Compound	System	Functional	Remark	Result
amorphous InGaZnO_x (In/Ga/Zn molar ratio 3/2/1)	O atom (of a hydroxyl; neighbours In at 2.09 Å (which has 5 O), In at 2.19 Å (6 O); H at 0.985 Å; 0.98 Å from the defect) at interstitial H (charge +1; as a hydroxyl; nearest metals In at 2.5 Å, In at 2.7 Å, In at 2.7 Å, In at 2.9 Å and Ga at 2.9 Å)	r²SCAN with a full core hole	such values missed their lab check; a learned potential made the glass	O K-edge XANES onset shift (same atom, with defect minus without) 1.89 eV; O K-edge XAS centroid shift vs. the same atom in the defect-free structure 0.62 eV
gas-phase reaction BMe2(SiH3) → BMe2 + SiH3	-	a collision-limit estimate on ωB97M-V//PBE0-D3(BJ)	not checked against measurements	maximum possible log10 k∞ at 200 °C, k∞ in s⁻¹ -20.8; maximum possible log10 k∞ at 300 °C, k∞ in s⁻¹ -14.0; maximum possible log10 k∞ at 400 °C, k∞ in s⁻¹ -9.2